NpCa$_{2}$Na$_{2}$O$_{6}$ (space group C2/m) by r²SCAN+U => width of the fully spin-polarized energy window below the VBM 0.06 eV, spin splitting between the conduction band edges 0.12 eV
MgMn2(PO4)2 (space group P1) by r²SCAN+U => magnetic moment 0.00 Bohr magnetons per atom
C$_{8}$H$_{4}$Cl$_{2}$N$_{2}$ (space group C2/c) by HSE => calculated VBM–CBM gap 3.40 eV
K2Sn2Ge2O7 (space group P-3m1) by r²SCAN+SOC => SOC-induced valence-band spin splitting 0.00 meV, spin-splitting parameter α of the valence band 0.00 eV Å, conduction-electron spin splitting 0.00 meV, spin-splitting coefficient α$_{CB}$ 0.00 eV Å
Cs<sub>7</sub>TaO<sub>6</sub> (space group No. 72) by r²SCAN+rVV10 => V$_{zz}$(Ta) -8.86 ×10²¹ V/m², Ta-site field-gradient asymmetry parameter 0.98, Ta NQCC (absolute value) 679 MHz, highest-frequency Ta NQR line 130 MHz
CuNiLa$_{2}$Ge$_{2}$ (space group P$\bar{6}$m2) by r²SCAN => shortest Cu–Ge distance 2.42 Å, shortest Ni–Ge distance 2.42 Å, shortest La–Ni distance 3.19 Å
SrAu$_{2}$S$_{4}$O$_{16}$ (space group C2/c) by r²SCAN shifted to the HSE06 gap => static index of refraction (electronic only) 1.77, electronic contribution to the dielectric constant 3.12, 589 nm refractive index 1.83, Δn (long-wavelength limit) 0.256, double refraction for 589 nm light 0.319, Abbe number V$_{d}$ 15
CoCdBaF$_{6}$ (space group P$\bar{3}$1c) by HSE => maximum absolute local magnetic moment on Co (atomic-sphere integration) 2.66 Bohr magnetons